Crystal & Symmetry & System & experiment & Method & Remark & Result \\
\hline
Hf₃S₂SeTe₃ & No. 8 & neutral tellurium vacancy defect (v_Te) (site 3 of 3), 27-atom supercell, referenced to the pure elements & - & rVV10 & - & formation energy 2.80 eV \\
ZrTiSb₂ & No. 4 & neutral zirconium vacancy defect (v_Zr), 32-atom supercell, referenced to the pure elements & - & r2SCAN+SOC & doubtful: it includes the strain energy of another functional's geometry & formation energy 2.60 eV \\
V₇Pt & No. 229 & palladium atom occupying a platinum lattice site (Pd_Pt), sublattice concentration 1/4 & - & BEEF-vdW & - & electronic density of states near the Fermi level (within about 0.4 eV) 1.245 states/eV per atom \\
PdAgS₄ & No. 13 & neutral sulfur-on-palladium antisite (S_Pd), 24-atom simulation cell & - & WC & doubtful: the cell's symmetry or starting geometry may have kept it from a lower structure & electronic density of states near the Fermi level (within about 0.4 eV) 0.488 states/eV per atom \\
Mg2HfIn & P4/mmm & neutral In-on-Mg antisite, 32-atom cell & - & hybrid DFT (HSE06) & - & electronic density of states near the Fermi level (within about 0.4 eV) 0.340 states/eV per atom \\
La₂PdZn & No. 11 & - & - & HISS & - & electronic density of states near the Fermi level (within about 0.4 eV) 0.727 states/eV per atom \\
SrIn2SnO6 & R3 & - & - & r2SCAN+D3(BJ) & - & calculated widest band gap in the vicinity of the Fermi level 2.110 eV; calculated energy gap between occupied and unoccupied states 2.110 eV \\
AuAg & No. 74 & - & Ag0.5Au0.5 (alloy, Fm-3m): formation enthalpy = -0.95 kcal/mol (solid solution) & MS-B86bl & doubtful: it includes the strain energy of another functional's geometry & formation energy per atom -0.06 eV/atom \\
IrNi₃Se₈ & No. 164 & - & - & rVV10 & - & elastic stiffness c33 65.27 GPa; elastic stiffness c44 13.61 GPa; VRH Poisson's ratio 0.314 \\
Hf3Mn2Ir & P4/mmm & - & - & DFT (PBEsol) & - & electronic density of states near the Fermi level (within about 0.4 eV) 0.793 states/eV per atom; spin polarization ratio near the Fermi energy -25.38 %; isotropic shear modulus μ (Hill approximation) 71.76 GPa; E_Hill 191.3 GPa; elastic stiffness c11 289.3 GPa; elastic stiffness c12 145.0 GPa \\
HfNb₂Mo & No. 216 & zirconium atom occupying a hafnium lattice site (Zr_Hf), sublattice concentration 1/8 & - & DFT (r2SCAN) & - & lattice parameter a 6.615 Å; average of the 8 shortest interatomic distances from the doping site 2.852 Å; relative change in volume per atom 0.103 % \\
ScW & P4/nmm & (100) surface, 11.2 Å film & - & DFT (r2SCAN) & - & γ_surf 2.30 J/m2 \\
Rh2AgZn3 & P4/mmm & (110) surface, 8.6 Å film & - & hybrid DFT (HSE06) & doubtful: it includes the strain energy of another functional's geometry & γ_surf 1.49 J/m2 \\
KH₃Cu₂P₂O₈F₂ & No. 12 & neutral oxygen vacancy defect (v_O) (site 2 of 3), 36-atom supercell, referenced to the pure elements & - & DFT (r2SCAN) & - & formation energy 4.24 eV \\
Pb₆SbSnS₈ & No. 1 & dopants far apart & - & WC & doubtful: it includes the strain energy of another functional's geometry & pair interaction energy E_int (negative values indicate attraction) 0.157 eV \\
NbVIr₆ & No. 187 & - & - & DFT (r2SCAN) & - & formation energy per atom -0.59 eV/atom \\